Simulation summary

[PBEsol] Ca₂SiGeO₆ (space group #26): density = 3.581 g cm⁻³, average distance from each atom to its closest neighbor = 1.833 Å, lattice parameter along the a axis = 3.697 Å, unit cell dimension b = 5.425 Å, unit-cell parameter c = 12.80 Å, mean first-shell distance ⟨R⟩ for the Ca site = 2.539 Å
[PBEsol+DMFT] YAuNi (space group Imma): largest long-lived d-shell local moment in the paramagnetic state = 0.050 μB, largest equal-time local magnetic moment of any d shell = 1.014 μB, mass enhancement factor = 1.145